DFT-r2SCAN predicts that Ba4SrAs4(001) (Cmce) (remark: on (001), N next to Ba and Sr, H to As) has a r2SCAN dissociative adsorption energy of NH3 (adjacent fragments) of -0.90 eV.
DFT-r2SCAN predicts that YNi4In(10-10) (P63mc) (remark: on (10−10), next to Ni and Y) has a r2SCAN dissociative adsorption energy of NH3 (adjacent fragments) of -1.96 eV.
DFT-r2SCAN gives aluminum monoxycarbide(100) (Pna21) (remark: on (100), N next to Al, H to C) a r2SCAN dissociative adsorption energy of NH3 (adjacent fragments) of -3.87 eV.
DFT-r2SCAN gives the (010) surface of HfNb4C3NH (Cm) (remark: on (010), N next to Hf and Nb, H to C) a r2SCAN dissociative adsorption energy of NH3 (adjacent fragments) of -0.60 eV.